Computed values

Task: estimate the r2SCAN molecular dynamics result for one impact of a neutral 35 eV Ar atom on Si(100)-(2×1):Cl with one Cl per dimer Si atom (incident along the normal, aimed at a point 0.1 Å from the highest Si atom, on a line that passes 0.75 Å from Cl 1.9 Å above the top and 0.10 Å from Si at the top, slab at 0 K, depths below the host's highest atom, negative above it) (remark: one trajectory, not a mean).
Answer: change in potential energy ΔU at t = 31.4 fs 4.20 eV, change in potential energy ΔU at t = 41.3 fs 6.00 eV, change in potential energy ΔU at t = 83.2 fs 15.29 eV, change in potential energy ΔU at t = 155.2 fs 22.75 eV, change in potential energy ΔU at t = 215.2 fs 20.45 eV and change in potential energy ΔU at t = 269 fs 15.25 eV

Task: estimate the r2SCAN molecular dynamics result for one impact of a neutral 15 eV Ar atom on bare (0001) face of Ru (normal incidence, aimed 0.1 Å from the center of the widest gap in the top layer, impact parameters 1.46 and 1.58 Å to two top-layer Ru atoms, slab temperature 0 K, depth measured from the topmost host atom (negative above it)) (remark: one trajectory, not a mean).
Answer: change in potential energy ΔU at t = 177.7 fs 3.19 eV

Task: estimate the r2SCAN molecular dynamics result for the recoil ejection of O from the surface of rearranged form of α-cristobalite SiO2(101) with NH2 (single trajectory, O bonded to 2 Si atoms of the slab and 2.29 Å lower than the highest atom, given 12.33 eV of kinetic energy along the outward normal, 1.63 nm² supercell, T = 0 K).
Answer: change in potential energy ΔU at t = 4.52 fs 1.78 eV, change in potential energy ΔU at t = 9.71 fs 5.20 eV, change in potential energy ΔU at t = 15.21 fs 7.60 eV, change in potential energy ΔU at t = 23.78 fs 8.90 eV, change in potential energy ΔU at t = 34.28 fs 9.61 eV and change in potential energy ΔU at t = 44.78 fs 10.04 eV

Q: What does r2SCAN molecular dynamics give for one impact of a neutral 75 eV Ar atom on single layer of MoS2 (normal incidence, aimed 0.1 Å from the center of the widest gap in the top layer, impact parameters 1.73 and 1.87 Å to two top-layer S atoms, slab temperature 0 K, depth measured from the topmost host atom (negative above it)) (remark: one trajectory, not a mean)?
A: The change in potential energy ΔU at t = 0.7 fs is -0.02 eV, the change in potential energy ΔU at t = 4.1 fs is 0.15 eV, the change in potential energy ΔU at t = 7.5 fs is 1.21 eV, the change in potential energy ΔU at t = 11 fs is 5.08 eV, the change in potential energy ΔU at t = 14.6 fs is 13.07 eV and the change in potential energy ΔU at t = 18.5 fs is 19.31 eV.

Task: estimate the r2SCAN molecular dynamics result for one impact of a neutral 6.8 eV Xe atom on bare (111) face of Pt (θi = 30° from the normal, impact parameters b1 = 0.83 Å and b2 = 1.94 Å (both top-layer Pt), Ts = 0 K, depth = 0 at the topmost host atom, negative above) (remark: one trajectory, not a mean).
Answer: change in potential energy ΔU at t = 348.4 fs 1.42 eV and change in potential energy ΔU at t = 390.4 fs 1.25 eV

Q: What does r2SCAN molecular dynamics give for one impact of a neutral 14 eV Ar atom on graphite(0001) (incident at 45° from the normal, on a line that passes 1.90 Å from C at the top and 1.47 Å from C at the top, slab at 0 K, depths below the host's highest atom, negative above it) (remark: one trajectory, not a mean)?
A: The change in potential energy ΔU at t = 146.6 fs is 2.83 eV.

Q: What does r2SCAN molecular dynamics give for one impact of a neutral 15 eV He atom on bare (100) face of W (normal incidence, impact parameters 1.18 and 1.79 Å to two top-layer W atoms, slab at 0 K, depth measured from the topmost host atom, positive inward) (remark: one trajectory, not a mean)?
A: The change in potential energy ΔU at t = 13.7 fs is 6.56 eV, the change in potential energy ΔU at t = 17.1 fs is 8.37 eV, the change in potential energy ΔU at t = 27.6 fs is 5.29 eV, the change in potential energy ΔU at t = 36.9 fs is 3.72 eV, the change in potential energy ΔU at t = 42.3 fs is 0.80 eV and the change in potential energy ΔU at t = 49.9 fs is 0.62 eV.

Task: estimate the r2SCAN molecular dynamics result for the recoil ejection of Hf from the surface of rearranged form of bare monoclinic HfO2(001) (kick along the outward normal to the Hf atom, which has 5 Hf-O bonds to the surface and lies 0.92 Å below the highest atom, 1.06 nm² cell at 0 K, one trajectory after a recoil of 15.09 eV) (remark: may be off, as the trajectory didn't conserve energy well).
Answer: change in potential energy ΔU at t = 136.87 fs 10.80 eV, change in potential energy ΔU at t = 174.1 fs 11.41 eV and change in potential energy ΔU at t = 217.67 fs 11.63 eV

Task: estimate the r2SCAN molecular dynamics result for the recoil ejection of N from the surface of bare AlN(10-10) slab (kick 50° from the outward normal at a random open azimuth to the N atom, which has 3 N-Al bonds to the surface and is outermost, 0.93 nm² cell at 0 K, one trajectory after a recoil of 10.58 eV).
Answer: change in potential energy ΔU at t = 88.5 fs 9.29 eV

Task: estimate the r2SCAN molecular dynamics result for the recoil ejection of OH from the surface of hydroxylated α-Al2O3(0001), with 15.3 bridging OH per nm² (COM kick to OH along the outward normal, E_recoil = 8.56 eV, 2 O-Al bonds to slab, group's O at depth 0.86 Å from topmost atom, A_cell = 1.37 nm², T = 0 K, one run) (remark: the fragment may still share charge with the slab where its flight was stopped).
Answer: change in potential energy ΔU at t = 5.57 fs 0.99 eV, change in potential energy ΔU at t = 11.6 fs 2.28 eV, change in potential energy ΔU at t = 17.11 fs 3.08 eV, change in potential energy ΔU at t = 24.38 fs 3.80 eV, change in potential energy ΔU at t = 32.21 fs 4.34 eV and change in potential energy ΔU at t = 39.7 fs 4.77 eV

Q: What does r2SCAN molecular dynamics give for the recoil ejection of N from the surface of bare TiN(100) slab (kick 50° from the outward normal at a random open azimuth to the N atom, which has 5 N-Ti bonds to the surface and is outermost, 0.71 nm² cell at 0 K, one trajectory after a recoil of 12.61 eV)?
A: The change in potential energy ΔU at t = 68.26 fs is 9.26 eV.

Task: estimate the r2SCAN molecular dynamics result for the recoil ejection of Cl from the surface of initially clean Cu(110) surface with Cl at a coverage of 1.4 × 10¹⁴ cm⁻² (outermost surface Cl, 2-fold coordinated to Cu, one run after a 4.014 eV kick straight out along the normal, lateral cell area 0.72 nm², 0 K) (remark: the fragment may still share charge with the slab where its flight was stopped).
Answer: change in potential energy ΔU at t = 13.04 fs 0.77 eV, change in potential energy ΔU at t = 24.44 fs 1.59 eV, change in potential energy ΔU at t = 40.91 fs 2.38 eV, change in potential energy ΔU at t = 57.68 fs 2.83 eV and change in potential energy ΔU at t = 81.7 fs 3.11 eV